Calculated properties

| Crystal | Symmetry | System | expt. | Method | Remark | Result |
|---|---|---|---|---|---|---|
| MnP-type ZrTe | - | - | - | r²SCAN+rVV10 | - | formation energy per atom -1.04 eV per atom |
| Fe2CuGe2 | Pmma | - | - | r²SCAN | - | energy gain ΔE of the spin-spiral (SS) state vs. the lowest collinear state 0.0 meV per magnetic atom; spin-spiral twist rate q 0 ° per nm; canting angle from collinear alignment of the spin spiral's closest spins that rotate relative to each other 0.00 degrees; portion of the energy cost of twisting the magnetic order offset by frustrated couplings 5 % |
| SrAl₂As₂O₇ | R3̄ | - | - | derived from diffusion Monte Carlo on cohesion (with LDA's fixed nodes) and from the RPA on formation and cohesion (on r²SCAN's orbitals) | - | cohesive-energy deficit in the random-phase approximation (RPA) 0.26 eV per atom |
| tetragonal Mn2RhSn | I-4m2 | - | - | r²SCAN | - | formation energy per atom -0.35 eV per atom |
| InGeTe₃ | R3̄ | - | - | r²SCAN+rVV10 | - | volume per atom 31.8 Å^3/atom |
| intermetallic MnGa | R3̄m | - | - | r²SCAN | - | B0 82 GPa |
| magnesium hafnium oxide (MgHfO₃) | R3c | - | - | r²SCAN | - | calculated bandgap energy 5.91 eV |
| gallium tin telluride (Ga₂SnTe) | I4̄2d | - | - | r²SCAN+rVV10 | - | modulus of rigidity 27 GPa; Young's modulus 67 GPa |
| sodium manganese vanadium oxide (NaMn₃V₄O₁₂) | Im3̄ | (321) slab | - | r²SCAN | - | specific surface energy 1.19 J m⁻² |
| SbO2 | Pna21 | - | - | derived from r²SCAN and from the RPA on the volume (on r²SCAN's orbitals) | - | contraction due to the RPA correction 1.2 % |
| manganese germanide (Mn₁₂Ge₅) | R32 | (011̄5) slab | - | r²SCAN | - | specific surface energy 1.36 J m⁻² |
| Sc₄SiN₃ | P6₃/mmc | - | - | HSE06 | - | volume per atom 13.1 Å^3/atom |
| LaGaO3 | Pm-3m | - | LaGaO3 (orthorhombic perovskite, Pnma): band gap 4.4 eV; LaGaO3 (perovskite, Pnma): density 7.208 g/cm³ (from unit-cell volume) | HSE06 | - | calculated Eg (direct) 5.00 eV; volumetric mass density 7.34 g cm⁻³; decomposition energy (negative if stable) 65 meV/atom |
| hexagonal LiZnSb | P6₃mc | - | - | r²SCAN | - | formation energy per atom -0.45 eV per atom |
| Mn₆GeSi | P4/mmm | - | - | r²SCAN | - | magnetic moment per atom 0.28 μ_B/atom |
| intermetallic VTcGa | I4mm | - | - | r²SCAN | - | calculated bandgap energy 0.00 eV |
| erbium cobalt germanide (Er₃Co₂Ge₄) | C2/m | - | - | r²SCAN | 4f moments left out | highest magnetic moment on any atom 1.13 Bohr magnetons; Js 0.00 T; absolute spin polarisation at the Fermi level 0.00 %; energy change from FM to the most stable non-FM ordering -15 meV per magnetic atom |
| NaSbTeO₆ | Imma | - | - | r²SCAN | - | B0 126 GPa |
| AlSiTe | R-3m | - | - | DD-r²SCANH with spin-orbit coupling | - | calculated bandgap energy 1.84 eV |
| cesium mercury tin selenide (Cs₂HgSnSe₄) | I4̄2m | - | - | r²SCAN | - | volumetric mass density 5.45 g cm⁻³; decomposition energy (negative if stable) 15 meV/atom; cohesive energy (E_coh) 2.79 eV per atom |
| uranium copper arsenide (UCu₂As₂) | P3̄m1 | - | - | r²SCAN | - | magnetic moment per atom 0.00 μ_B/atom |
| Ti10Ga3Sb3 | Fmm2 | (151) surface | - | r²SCAN | - | specific surface energy 1.70 J m⁻² |
| MgBeSi2P4 | I-4 | - | - | the RPA on formation and cohesion (on r²SCAN's orbitals) | - | RPA cohesive energy 3.82 eV per atom; ΔEf^RPA -0.46 eV per atom |
| CaY₂Se₂S₂ | P2/m | - | - | r²SCAN | - | volume per atom 27.1 Å^3/atom |